Simulation summary

crystal; space group; method; bulk over shear modulus; longitudinal sound speed [km/s]; transverse sound speed [km/s]; mean sound speed [km/s]; Debye temperature [K]; minimum lattice thermal conductivity [W/(m K)]
AgYTeSe; P21; r2SCAN+rVV10; 2.11; 3.76; 2.02; 2.26; 225; 0.49